crystal & symmetry & case & theory & result \\
\hline
Pb$_3$TiO$_5$ & P2$_1$ & point defect $\mathrm{Ag_{Pb}}$ (site 2 of 3), 16.7% Ag & DFT-HSE06 & lattice constant a 5.574 Å; lattice constant b 9.971 Å; lattice constant c 5.636 Å; mean distance from the doped site to its 4 nearest neighbours 2.128 Å; change in volume per atom -7.669 % \\
NiCu & - & (001)-oriented film, about 12 Å thick, with Ag for the outermost Cu & DFT-HSE06 & magnetic moment 0.4 μB per atom \\
CaPtAl & Pbcm & - & MACE-MPA-0 (machine-learned potential) & shear modulus (Hill average) 30.88 GPa; Young's modulus (Hill average) 80.37 GPa; Poisson's ratio (Hill average) 0.301; longitudinal speed of sound in a polycrystal 3.974 km/s; transverse speed of sound in a polycrystal 2.119 km/s; elastic Debye temperature 255.1 K \\
Ta$_2$CS$_2$ & - & point defect $\mathrm{Nb_{Ta}}$ in a sheet, 1 in 14 & PET-OMAD-S (machine-learned potential) & substitution energy 0.1 eV \\